Simulation summary

Nb2 O6 Ti1 (C2) was studied in r2SCAN+U (remark: metallic, and in good metals electrons carry most of the heat), where its K/μ equals 2.47, its longitudinal acoustic velocity equals 7.68 km/s, its speed of sound (transverse waves) equals 3.94 km/s, its Debye sound velocity vD equals 4.41 km/s, its Debye characteristic temperature equals 586 K and its theoretical minimum κL equals 1.7 W/m-K.
Sc5As2Se2 (Cmce) was studied in DFT (r2SCAN) (remark: metallic, and in good metals electrons carry most of the heat), where its K/μ equals 1.89, its longitudinal acoustic velocity equals 5.25 km/s, its speed of sound (transverse waves) equals 2.92 km/s, its Debye sound velocity vD equals 3.26 km/s, its Debye characteristic temperature equals 359 K and its theoretical minimum κL equals 0.85 W/m-K.
Within DFT (r2SCAN), B8 Nd2 O15 (P2/c) is found to have a K/μ of 1.56, a longitudinal acoustic velocity of 8.68 km/s, a speed of sound (transverse waves) of 5.10 km/s, a Debye sound velocity vD of 5.65 km/s, a Debye characteristic temperature of 824 K and a theoretical minimum κL of 2.5 W/m-K.
Within DFT (r2SCAN), Sr5 Zn1 (P4/mmm) (remark: metallic, and in good metals electrons carry most of the heat) is found to have a K/μ of 1.66, a longitudinal acoustic velocity of 3.01 km/s, a speed of sound (transverse waves) of 1.74 km/s, a Debye sound velocity vD of 1.93 km/s, a Debye characteristic temperature of 160 K and a theoretical minimum κL of 0.28 W/m-K.
Within DFT (r2SCAN), Fe2CoAlC (P4/mmm) (remark: metallic, and in good metals electrons carry most of the heat) is found to have a K/μ of 1.87, a longitudinal acoustic velocity of 6.74 km/s, a speed of sound (transverse waves) of 3.77 km/s, a Debye sound velocity vD of 4.19 km/s, a Debye characteristic temperature of 564 K and a theoretical minimum κL of 1.6 W/m-K.
Hg1 O14 P4 V2 (P-1) was studied in r2SCAN+U, where its K/μ equals 1.79, its longitudinal acoustic velocity equals 5.39 km/s, its speed of sound (transverse waves) equals 3.05 km/s, its Debye sound velocity vD equals 3.40 km/s, its Debye characteristic temperature equals 437 K and its theoretical minimum κL equals 1.2 W/m-K.
Within DFT (r2SCAN), Ga1 La3 O1 S5 (Pnma) is found to have a K/μ of 1.82, a longitudinal acoustic velocity of 5.11 km/s, a speed of sound (transverse waves) of 2.88 km/s, a Debye sound velocity vD of 3.20 km/s, a Debye characteristic temperature of 340 K and a theoretical minimum κL of 0.77 W/m-K.
Ca1 Cu1 Mg3 (Cmmm) was studied in DFT (r2SCAN) (remark: metallic, and in good metals electrons carry most of the heat), where its K/μ equals 1.79, its longitudinal acoustic velocity equals 5.26 km/s, its speed of sound (transverse waves) equals 2.98 km/s, its Debye sound velocity vD equals 3.31 km/s, its Debye characteristic temperature equals 347 K and its theoretical minimum κL equals 0.77 W/m-K.
C5 Ca4 Co2 Ni1 (C2/m) was studied in DFT (r2SCAN) (remark: metallic, and in good metals electrons carry most of the heat), where its K/μ equals 2.39, its longitudinal acoustic velocity equals 6.16 km/s, its speed of sound (transverse waves) equals 3.19 km/s, its Debye sound velocity vD equals 3.58 km/s, its Debye characteristic temperature equals 427 K and its theoretical minimum κL equals 1.1 W/m-K.
Within r2SCAN+rVV10, C24H26N4 (P-1) is found to have a K/μ of 2.59, a longitudinal acoustic velocity of 3.79 km/s, a speed of sound (transverse waves) of 1.91 km/s, a Debye sound velocity vD of 2.15 km/s, a Debye characteristic temperature of 308 K and a theoretical minimum κL of 0.98 W/m-K.
Within r2SCAN+U, Cr1 Li2 O8 Tc3 (R3m) is found to have a K/μ of 2.06, a longitudinal acoustic velocity of 6.95 km/s, a speed of sound (transverse waves) of 3.77 km/s, a Debye sound velocity vD of 4.21 km/s, a Debye characteristic temperature of 576 K and a theoretical minimum κL of 1.7 W/m-K.
Mg2 Ni3 Sn1 (P63/mmc) was studied in DFT (r2SCAN) (remark: metallic, and in good metals electrons carry most of the heat), where its K/μ equals 2.22, its longitudinal acoustic velocity equals 5.43 km/s, its speed of sound (transverse waves) equals 2.88 km/s, its Debye sound velocity vD equals 3.22 km/s, its Debye characteristic temperature equals 390 K and its theoretical minimum κL equals 1.0 W/m-K.
Within r2SCAN+U, Co1 Ni2 O24 P6 Ti3 (P1) is found to have a K/μ of 2.29, a longitudinal acoustic velocity of 8.06 km/s, a speed of sound (transverse waves) of 4.24 km/s, a Debye sound velocity vD of 4.74 km/s, a Debye characteristic temperature of 617 K and a theoretical minimum κL of 1.8 W/m-K.
Sc5Ga2Al (I4/mcm) was studied in DFT (r2SCAN) (remark: metallic, and in good metals electrons carry most of the heat), where its K/μ equals 1.57, its longitudinal acoustic velocity equals 5.97 km/s, its speed of sound (transverse waves) equals 3.50 km/s, its Debye sound velocity vD equals 3.88 km/s, its Debye characteristic temperature equals 417 K and its theoretical minimum κL equals 0.94 W/m-K.
Al7 Ga1 La2 (P4mm) was studied in DFT (r2SCAN) (remark: metallic, and in good metals electrons carry most of the heat), where its K/μ equals 2.25, its longitudinal acoustic velocity equals 5.27 km/s, its speed of sound (transverse waves) equals 2.78 km/s, its Debye sound velocity vD equals 3.11 km/s, its Debye characteristic temperature equals 336 K and its theoretical minimum κL equals 0.79 W/m-K.
Within DFT (r2SCAN), Ba3 In2 Pd7 (R-3m) (remark: metallic, and in good metals electrons carry most of the heat) is found to have a K/μ of 2.78, a longitudinal acoustic velocity of 3.60 km/s, a speed of sound (transverse waves) of 1.78 km/s, a Debye sound velocity vD of 1.99 km/s, a Debye characteristic temperature of 212 K and a theoretical minimum κL of 0.51 W/m-K.
Al1 Cu3 Se4 (I-42m) was studied in DFT (r2SCAN) (remark: metallic, and in good metals electrons carry most of the heat), where its K/μ equals 4.02, its longitudinal acoustic velocity equals 4.31 km/s, its speed of sound (transverse waves) equals 1.86 km/s, its Debye sound velocity vD equals 2.10 km/s, its Debye characteristic temperature equals 227 K and its theoretical minimum κL equals 0.59 W/m-K.
Within DFT (r2SCAN), Ag3 Cu1 La2 (Pmm2) (remark: metallic, and in good metals electrons carry most of the heat) is found to have a K/μ of 4.09, a longitudinal acoustic velocity of 3.28 km/s, a speed of sound (transverse waves) of 1.41 km/s, a Debye sound velocity vD of 1.59 km/s, a Debye characteristic temperature of 165 K and a theoretical minimum κL of 0.41 W/m-K.
Within r2SCAN+rVV10, Li2Sn(OH)6·2H2O (P21/c) is found to have a K/μ of 2.22, a longitudinal acoustic velocity of 5.34 km/s, a speed of sound (transverse waves) of 2.83 km/s, a Debye sound velocity vD of 3.16 km/s, a Debye characteristic temperature of 475 K and a theoretical minimum κL of 1.6 W/m-K.
Co2Ge (Pnma) was studied in DFT (r2SCAN) (remark: metallic, and in good metals electrons carry most of the heat), where its K/μ equals 2.35, its longitudinal acoustic velocity equals 5.83 km/s, its speed of sound (transverse waves) equals 3.04 km/s, its Debye sound velocity vD equals 3.40 km/s, its Debye characteristic temperature equals 450 K and its theoretical minimum κL equals 1.3 W/m-K.
Cr2 Ni6 Pd1 (C2/m) was studied in DFT (r2SCAN) (remark: metallic, and in good metals electrons carry most of the heat), where its K/μ equals 2.07, its longitudinal acoustic velocity equals 5.85 km/s, its speed of sound (transverse waves) equals 3.17 km/s, its Debye sound velocity vD equals 3.54 km/s, its Debye characteristic temperature equals 467 K and its theoretical minimum κL equals 1.3 W/m-K.
Within DFT (r2SCAN), Ca1 F6 Sn1 Zn1 (P312) is found to have a K/μ of 4.59, a longitudinal acoustic velocity of 4.47 km/s, a speed of sound (transverse waves) of 1.84 km/s, a Debye sound velocity vD of 2.08 km/s, a Debye characteristic temperature of 249 K and a theoretical minimum κL of 0.74 W/m-K.
Sc4NiIr2Zn (R-3m) was studied in DFT (r2SCAN) (remark: metallic, and in good metals electrons carry most of the heat), where its K/μ equals 2.60, its longitudinal acoustic velocity equals 4.92 km/s, its speed of sound (transverse waves) equals 2.48 km/s, its Debye sound velocity vD equals 2.78 km/s, its Debye characteristic temperature equals 323 K and its theoretical minimum κL equals 0.84 W/m-K.
P2 Sr1 Zn2 (I4/mmm) was studied in DFT (r2SCAN), where its K/μ equals 2.82, its longitudinal acoustic velocity equals 4.47 km/s, its speed of sound (transverse waves) equals 2.19 km/s, its Debye sound velocity vD equals 2.46 km/s, its Debye characteristic temperature equals 270 K and its theoretical minimum κL equals 0.67 W/m-K.
Within DFT (r2SCAN), La2MgAg2 (P4/mbm) (remark: metallic, and in good metals electrons carry most of the heat) is found to have a K/μ of 3.63, a longitudinal acoustic velocity of 3.39 km/s, a speed of sound (transverse waves) of 1.52 km/s, a Debye sound velocity vD of 1.71 km/s, a Debye characteristic temperature of 168 K and a theoretical minimum κL of 0.39 W/m-K.
Ca6 Mg2 Sr1 (C2/m) was studied in DFT (r2SCAN) (remark: metallic, and in good metals electrons carry most of the heat), where its K/μ equals 2.05, its longitudinal acoustic velocity equals 4.28 km/s, its speed of sound (transverse waves) equals 2.33 km/s, its Debye sound velocity vD equals 2.59 km/s, its Debye characteristic temperature equals 227 K and its theoretical minimum κL equals 0.43 W/m-K.
Within DFT (r2SCAN), In1 Mg7 Sn2 (I4/mmm) (remark: metallic, and in good metals electrons carry most of the heat) is found to have a K/μ of 2.05, a longitudinal acoustic velocity of 4.55 km/s, a speed of sound (transverse waves) of 2.48 km/s, a Debye sound velocity vD of 2.76 km/s, a Debye characteristic temperature of 284 K and a theoretical minimum κL of 0.63 W/m-K.
Within DFT (r2SCAN), Cu2 In3 Pd1 Sc3 (P-62m) (remark: metallic, and in good metals electrons carry most of the heat) is found to have a K/μ of 2.28, a longitudinal acoustic velocity of 4.69 km/s, a speed of sound (transverse waves) of 2.47 km/s, a Debye sound velocity vD of 2.76 km/s, a Debye characteristic temperature of 309 K and a theoretical minimum κL of 0.76 W/m-K.
Within DFT (r2SCAN), Ba3 O20 Si4 Te1 Zn6 (C2/m) is found to have a K/μ of 2.38, a longitudinal acoustic velocity of 5.84 km/s, a speed of sound (transverse waves) of 3.03 km/s, a Debye sound velocity vD of 3.39 km/s, a Debye characteristic temperature of 426 K and a theoretical minimum κL of 1.2 W/m-K.
Within DFT (r2SCAN), Sr2CuMnO3S (P4/nmm) is found to have a K/μ of 1.81, a longitudinal acoustic velocity of 5.77 km/s, a speed of sound (transverse waves) of 3.26 km/s, a Debye sound velocity vD of 3.62 km/s, a Debye characteristic temperature of 441 K and a theoretical minimum κL of 1.1 W/m-K.
Fe1 Pt1 Sb2 Zr2 (I-42d) was studied in DFT (r2SCAN), where its K/μ equals 2.02, its longitudinal acoustic velocity equals 5.11 km/s, its speed of sound (transverse waves) equals 2.79 km/s, its Debye sound velocity vD equals 3.11 km/s, its Debye characteristic temperature equals 340 K and its theoretical minimum κL equals 0.80 W/m-K.
Zr2Ru6C (Fm-3m) was studied in DFT (r2SCAN) (remark: metallic, and in good metals electrons carry most of the heat), where its K/μ equals 2.16, its longitudinal acoustic velocity equals 6.35 km/s, its speed of sound (transverse waves) equals 3.40 km/s, its Debye sound velocity vD equals 3.80 km/s, its Debye characteristic temperature equals 467 K and its theoretical minimum κL equals 1.3 W/m-K.